Simulation summary

Q: What does B3LYP-D4/C-PCM give for the second intermediate in the aqueous oxidation of the Si-H bond of Si(CH3)3-H (a cluster model of hydrogen-rich SiC or SiCO) by HO2⁻ (3 further explicit waters, etchant at 1 mol/L, multistep oxidation; at this point: with the bond broken and a new group on the center)?
A: The Si–H(leaving group) distance is 5.054 Å, the new-bond length d(Si–O) is 1.681 Å and the new bond–leaving group bond angle is 38 degrees.

Task: estimate the optB88-vdW on rev-vdW-DF2 geometries result for an ordered monolayer of the carboxylic acid C7H5F9O2 (R-COOH → RCOO* + H*, R = 1H,1H,2H,2H-perfluorohexyl, H* on a surface anion) on unmodified ZrO2(-111) in the monoclinic phase (3.38 molecules per nm², 3 per cell) (remark: this kind of calculation missed its lab check; such changes were mostly too negative).
Answer: ΔΦ (vacuum level shift, no band bending) 0.17 eV

Task: estimate the dielectric-dependent range-separated hybrid r2SCAN result for Pd interstitial within a freestanding 2H-MoSe2 monolayer (remark: the defect holds the carrier little better than the perfect sheet does; the same atoms are lower as another defect; such values missed their lab check).
Answer: (-/2-) level relative to the valence band maximum 2.63 eV, (-/2-) level's depth below the conduction band minimum -0.19 eV and vacuum-aligned ε(-1/-2) -3.36 eV

Task: estimate the DFT (r2SCAN) result for wurtzite ZnO with Na on 16.7% of the cation sites and Y on 16.7% of the cation sites (stress-free, one quasi-random Zn32Na8Y8O48 cell, uniform polarization reversal through the layered hexagonal structure) (remark: not checked against measurements).
Answer: ferroelectric switching barrier 44.3 meV per formula unit, energy difference between the reversed and initial states at fixed dopant positions -7.6 meV per formula unit and Psp (half the switching charge along c) 64.6 μC/cm²

Q: What does HSE06 on r2SCAN geometries give for a single interstitial Ta atom in a-SiO2 (charge 0, mean over cells' lowest sites) (remark: not checked against measurements; a learned potential made the glass)?
A: The solution energy relative to a free Ta atom is -3.91 eV.

Q: What does harmonic transition-state theory on optB88-vdW//rev-vdW-DF2 give for the elementary step CHC* → C2* + H* on the Al/Cu-terminated θ-CuAl2(101) surface (remark: the same calculation in rev-vdW-DF2 missed its lab check on barriers; the surface itself rearranges)?
A: The decadic logarithm of the forward rate coefficient in s⁻¹ at 200 °C is 0.1, the decadic logarithm of the forward rate coefficient in s⁻¹ at 300 °C is 2.4, the decadic logarithm of the forward rate coefficient in s⁻¹ at 400 °C is 4.1 and the 300 °C reverse rate constant per site at unit coverages, log10(k/s⁻¹) is 5.3.

Task: estimate the LDA on r2SCAN+rVV10 geometries result for a substrate-free Hf0.5Zr0.5O2 film 8 cation layers thick, cut parallel to the (011) plane of the non-polar Pbcn crystal (indexed on a 4.9 × 5.7 × 5.2 Å cell, Hf and Zr in alternate planes, with 2 H2O taken up on each face per 38 Å² cell) (remark: not checked against measurements; it may have no barrier to the lower form; sensitive to the arrangement of H; only metastable).
Answer: abs. face-to-face vacuum-level offset 0.12 eV

Task: estimate the RPBE on rescaled rev-vdW-DF2 geometries result for Zr-substituted Rh(100) (one host atom replaced in the top layer) (remark: the same calculation in rev-vdW-DF2 missed its lab check on pure metals).
Answer: formation energy of substitutional Zr on the Rh site (referenced to the elemental solids) -2.38 eV and energy of the impurity at this site relative to the same kind of site 3.7 Å deep (negative means more stable here) -0.40 eV

Q: What does HSE06 on r2SCAN geometries give for a Zn atom (bonded to 4 O; 2.40 Å from the defect) at interstitial H (charge +1; as a hydroxyl; nearest metals Zn at 2.2 Å, Zn at 2.3 Å, Zn at 2.4 Å, Zn at 2.5 Å and Zn at 2.6 Å) in indium zinc oxide (amorphous, 1 In per 5 Zn) (remark: such values missed their lab check; a learned potential made the glass)?
A: The ⁶⁷Zn NQCC (C_Q) is -20.1 MHz.

Q: What does r2SCAN+rVV10 give for the band of the rock of CH3 bonded to Si (mixed with the antisymmetric Si-C stretch of CH3 bonded to Si; the 2nd highest in wavenumber of 3 such; 2 modes per cell) at the reacting site after the step SiMe3(NMe2) → SiMe3* + NMe2* on pristine Al(111) slab (1.1 nm² cell) (remark: the product may have lower forms)?
A: The contribution of the assigned motion to the band is 57 %.

Q: What does hybrid DFT (HSE06) give for a Ge atom occupying a La lattice site in hexagonal La2O3 (P-3m1, no. 164) (charge -2, spin 1/2, about C1 symmetry, nucleus: O with 3 La at 2.24 to 2.33 Å, 2.66 Å from the atom with the most spin) (remark: this charge is never the stable one)?
A: The isotropic ¹⁷O HFCC is -8.78 MHz, the anisotropic ¹⁷O hyperfine coupling constant b (A∥ = a + 2b) is -5.71 MHz, the nuclear quadrupole coupling constant of ¹⁷O is -1.31 MHz, the quadrupole asymmetry parameter is 0.79, the Voronoi spin population of the atom is 0.050 electrons and the site-projected net spin of s character (PAW sphere) is 0.001 electrons.

Q: What does DFT (r2SCAN) give for the recoil ejection of Cl from the surface of initially bare Si(100), with buckled dimers (p(2×2)), then modified (added Cl: 8.5 per nm²) (kick along the outward normal to the Cl atom, which has 1 Cl-Si bond to the surface and is outermost, 1.18 nm² cell at 0 K)?
A: The pre-recoil Cl–Si bond distance between the kicked species and the surface is 2.03 Å and the QTAIM charge of the kicked Cl atom prior to the kick is -0.73 e.

Task: estimate the r2SCAN+rVV10 result for the reaction SiF4(g) → SiF3* + F* (dissociative adsorption; SiF3 goes to the Si atom and F to the C atom) at an atom of a step's edge and the lower terrace's nearest (bare Si and bare C) on stepped 4H-SiC(000-1) surface with bilayer steps, H-terminated except at the reaction site (2.62 nm² cell).
Answer: transition-state interatomic distance of the Si–Si bond made in the reaction 2.50 Å, d(F–C) at the TS (bond formed) 2.29 Å, transition-state interatomic distance of the Si–F bond broken in the reaction 1.71 Å and lower limit of the transition-state imaginary frequency 288 cm⁻¹

Q: What does r2SCAN on r2SCAN+rVV10 geometries give for a Cl atom (bonded to Cl) of intact adsorbed Cl2 on (001) facet of monoclinic-phase HfO2, fluorinated to 7.6 bridging F per nm² (coverage 0.95 per nm²) (remark: one of several forms of this termination; the surface is metastable, as it has a lower form)?
A: The ground-state Bader charge of Cl is -0.01 e.

Task: estimate the G0W0@ωB97X-D3(BJ)//ωB97X-D3(BJ) result for gaseous Cu(dmap) (name: (1-dimethylamino-2-propoxo)copper) (remark: not checked against measurements).
Answer: binding energy of occupied level 13, counted from the highest, with levels of like energy grouped 14.6 eV, binding energy of occupied level 14, counted from the highest, with levels of like energy grouped 15.1 eV, binding energy of occupied level 15, counted from the highest, with levels of like energy grouped 16.1 eV, binding energy of occupied level 16, counted from the highest, with levels of like energy grouped 16.7 eV, binding energy of occupied level 17, counted from the highest, with levels of like energy grouped 16.9 eV and binding energy of occupied level 18, counted from the highest, with levels of like energy grouped 18.3 eV

Task: estimate the DFT (r2SCAN) result for an O atom (bonded to 3 In and 1 Ga; to 2 In and 1 Ga without the defect; 2.39 Å from the defect) at interstitial H (charge -1; as H on metal; nearest metals Ga at 1.8 Å, In at 2.1 Å, In at 2.3 Å, In at 3.0 Å and Ga at 3.3 Å) in indium gallium oxide (amorphous, 1 In per 1 Ga) (remark: not checked against measurements; a learned potential made the glass; usually not the lowest form at this charge; without the cell's charged background, about 0.2 eV higher per unit of positive charge; with the core hole its sign may differ).
Answer: initial-state oxygen 1s core-electron binding energy minus its mean value in the film without defects -0.24 eV and initial-state O 1s core-level shift (CLS) from the same atom's binding energy in the pristine structure -0.31 eV

Q: What does r2SCAN-D4/SMD//B3LYP-D4 give for attack by two HF(aq) on the SiN_x model cluster Si(NHSiH3)(NH2)2-NHSiH3 with rupture of the Si–N bond (3 further explicit waters, etchant at 1 mol/L, its parts already together, associative path) (remark: this method missed its lab check; probably overstates the barrier, as another protonated group would leave first; ωB97M-V's Si-N barriers are far below those from measured etch rates)?
A: The Gibbs energy of activation at 25 °C taken as the largest increase from the reactants or any preceding minimum is 45.8 kJ mol⁻¹ and the log₁₀(k_TST/s⁻¹) per bond (25 °C, [preassociated etchant] = 1 M) is 4.8.

Q: What does DFT-PBEsol give for the band of the symmetric Hf-Cl stretch of Cl bonded to Hf (one mode per cell) at the reacting site after the step O-H* + HfCl4 → O-HfCl3* + HCl on α-quartz SiO2(0001) covered with geminal silanols at a density of 9.7 nm⁻² (1.4 nm² cell) (remark: not checked against measurements; the product may have lower forms; less sure, as it couples to atoms that were held; rough, from few k-points)?
A: The in-plane IR intensity per cell (x + y) is 30 km/mol.

Task: estimate the r2SCAN+rVV10 result for the etch step (*N)2(*NH)SiH + HCl(g) → (*N)2SiHCl···*NH2 (HCl adding across the Si-N back bond (to *NH)) on β-Si3N4(0001) with 6.0 Si-H and 6.0 NH per nm² (1.50 nm² cell).
Answer: slab valence band maximum (VBM) including surface states, relative to vacuum, before reaction -5.15 eV and slab conduction band minimum (CBM) including surface states, relative to vacuum, before reaction -0.64 eV

Task: estimate the PBEsol ΔSCF on HSE06 geometries result for an added B atom (bonded to 1 O at 1.36 Å and 2 Si at 2.08 Å; 0.9 Å into the Si from the interface) at a Si dangling bond (backed by two Si and one O) with B in place of the Si (charge 0; 0.9 Å into the Si from the interface) in a stack of HfO2 on (001)-oriented Si (remark: atoms' shifts narrowly missed their lab check; one small model of the interface).
Answer: B 1s BE (vs. Si VBM, calibrated to one measured peak) 190.30 eV

Q: What does r2SCAN+rVV10 give for zinc blende ZnO with Al on 12.5% of the cation sites and compensating vacancies on 6.25% of the cation sites (stress-free, one quasi-random Zn39Al6O48 cell)?
A: The average QTAIM atomic charge of Zn is 1.28 e, the average QTAIM atomic charge of Al is 2.56 e and the average QTAIM atomic charge of O is -1.36 e.

Q: What does rev-vdW-DF2 give for H2O(ad) on a Mo(321) slab preloaded with 1.8 acac ligands per nm² (1.67 nm² cell, acac: acetylacetonate) (remark: the layer has a lower arrangement that the search missed)?
A: The shortest O-Mo distance (adsorbate O, surface Mo) is 2.27 Å and the longest intra-adsorbate O-H bond length is 1.01 Å.

Task: estimate the DFT (r2SCAN) result for the P–N complex (P(Si)–N(O)) in ZrSiO4 (I4_1/amd, no. 141) (charge -2, Cs symmetry, atom: the defect's P, with 1 N, 2 O and 1 Si as neighbours).
Answer: largest wavenumber from the one-atom partial Hessian (rest of the lattice frozen) 744 cm⁻¹, Einstein-oscillator wavenumber ν̃_E for one atom vibrating along its second-stiffest axis in an otherwise rigid lattice 548 cm⁻¹ and ν̃_E (softest axis, all other atoms fixed) 524 cm⁻¹

Q: What does r2SCAN+rVV10 give for one F atom on isolated single-layer graphene with a 6-atom vacancy of one ring (where it lands)?
A: The distance to the membrane center plane is 0.01 Å, the Bader charge on F is -0.66 e, the magnetic moment in the PAW sphere of F is 0.04 Bohr magnetons, the distance d(F–C) from the guest F to the sheet's closest C is 1.35 Å, the max. atomic displacement (sheet) is 0.02 Å and the total spin magnetic moment is 1 Bohr magnetons.